According to r²SCAN+rVV10, a surface Ru atom (bonded to 9 Ru, and to C of the adsorbate; 1.1 Å below the adsorbate-free surface's top heavy atom) beside the adsorbed product of the step Ru(dmbd)(CO)3 → Ru(dmbd)(CO)2* + CO* (dmbd = 2,3-dimethylbutadiene) on Ru(0001)-p(2×2)-O (θ = 1/4, hcp sites) (adsorbed at a surface density of 0.99 × 10¹⁴ per cm²) (remark: the product may have lower forms) has a shortest Ru–Ru bond of 2.66 angstrom, an upper end of the Ru–Ru bond-length range of 2.71 angstrom and a Ru(surface)-C(adsorbate) bond distance of 1.88 angstrom.